DFT results

At the r2SCAN meta-GGA level, a Zr-on-Nb substitution (ZrNb) in CrTa2NbC4 (R3m, #160) (1 out of 4) shows a substitution energy of -0.75 eV.

At the DFT (PBEsol) level, Si substituting for Pt in L12 MnPt3 (Pm-3m) (1 in 24) shows a substitution energy of -1.00 eV.

According to MACE-MPA-0 (machine-learned potential), a Pt-on-Au substitution (PtAu) in La2AuIn8 (P4/mmm, #123) (1 out of 4) has a substitution energy of -1.02 eV.

According to PET-OMAD-S (machine-learned potential), a Nb-on-Hf substitution (NbHf) in HfTe3 (P2_1/m, #11) (1 out of 8) (remark: doubtful: it includes the strain energy of another functional's geometry) has a substitution energy of 1.10 eV.